{"formula": "amorphous InGaZnO4 (cooled at 270 K/ps)", "case": "O atom (neighbours Zn at 1.93 Å (which has 4 O), Zn at 2.02 Å (4 O), Zn at 2.02 Å (4 O), Zn at 2.18 Å (5 O); 2.42 Å from the defect) with the most spin in its sphere at interstitial H (charge 0; as H on metal; nearest metals Zn at 1.7 Å, Zn at 1.7 Å, Zn at 2.6 Å, Zn at 2.7 Å and Zn at 3.0 Å)", "xc": "HSE06 on r2SCAN geometries", "remark": "a learned potential made the glass; this form is never the stable one in HSE06", "local s spin magnetization inside the PAW sphere [electrons]": 0.009, "atomic p spin population (PAW sphere) [electrons]": 0.249}